DFT results

Calculations on MgSO4 [I-4] with HISS yield a theoretical direct gap Eg,dir of 8.327 eV.
With optB88-vdW, we obtain for GaAlN₂ [R3m, no. 160] a theoretical direct gap Eg,dir of 2.653 eV.
With HISS, we obtain for Pb₇SSe₅Te [R3m, no. 160] a theoretical direct gap Eg,dir of 0.834 eV.
Calculations on Ba₂Nb₂O₇ [C2/m, no. 12] (+1.5% [010] uniaxial strain) with optB86b-vdW yield a theoretical direct gap Eg,dir of 4.320 eV.
Calculations on Pb₄S₂SeTe [P4mm, no. 99] with r2SCAN yield a theoretical direct gap Eg,dir of 0.773 eV.
Calculations on La2WN4 [Fddd] with r²SCAN+D3(BJ) yield a theoretical direct gap Eg,dir of 1.999 eV.
Calculations on MgZn₂In₂O₆ [R3m, no. 160] with AM05 yield a theoretical direct gap Eg,dir of 1.171 eV.
With r2SCAN, we obtain for MgZn₆Se₇ [R3m, no. 160] a theoretical direct gap Eg,dir of 1.943 eV.
Calculations on MgCdZnO3 [P3m1] with LDA+U yield a theoretical direct gap Eg,dir of 0.595 eV.
Calculations on YIn4N5 [I-4m2] with HSE06 yield a theoretical direct gap Eg,dir of 1.125 eV.
Experimentally, unstrained ZnSiP2 (I-42d) has a smallest direct gap of 3.03 eV (80 K, thermoreflection). With r2SCAN, we obtain for chalcopyrite ZnSiP₂ (-3% [110] uniaxial strain) a theoretical direct gap Eg,dir of 1.512 eV.
Calculations on CaMg5Se6 [C2/m] (at 4 GPa) with PBEsol yield a theoretical direct gap Eg,dir of 2.674 eV.
With HSE06, we obtain for Na3In2GaO6 [P-31m] (-1% uniaxial strain along [0001]) a theoretical direct gap Eg,dir of 3.936 eV.
With DD-RSH-CAM+SOC, we obtain for chalcopyrite BeCN₂ a theoretical direct gap Eg,dir of 6.123 eV.
Calculations on Sr₃BrCl₅ [Amm2, no. 38] (lattice parameters set to Ba₃BrCl₅ values) with LDA yield a theoretical direct gap Eg,dir of 4.214 eV.
With PBEsol, we obtain for TiRuAl2 [F-43m] a theoretical direct gap Eg,dir of 0.491 eV.
With PBEsol, we obtain for Cs2CdGeS4 [I-4] a theoretical direct gap Eg,dir of 2.143 eV.
Calculations on chalcopyrite ZnSnN₂ (at a pressure of 2.5 GPa) with ωB97X yield a theoretical direct gap Eg,dir of 5.993 eV.
With HSE06, we obtain for CdY₂PbO₆ [R3, no. 146] a theoretical direct gap Eg,dir of 2.950 eV.
Calculations on BSe [P3̄m1, no. 164] with GW (G0W0 from HSE06) yield a theoretical direct gap Eg,dir of 4.541 eV.
With HSE06, we obtain for Ca₂Ti₂SnSiO₁₀ [C2, no. 5] a theoretical direct gap Eg,dir of 4.416 eV.
Calculations on K2PbO3 [Cmc21] with HSE06 yield a theoretical direct gap Eg,dir of 2.781 eV.
Calculations on Mg₂SnZnO₄ [Pmm2, no. 25] with SCAN0 yield a theoretical direct gap Eg,dir of 3.524 eV.
Calculations on AuAlS₂ [C2/c, no. 15] (+1.5% (001) biaxial strain, out-of-plane dimension fixed) with PBEsol+D3 yield a theoretical direct gap Eg,dir of 1.050 eV.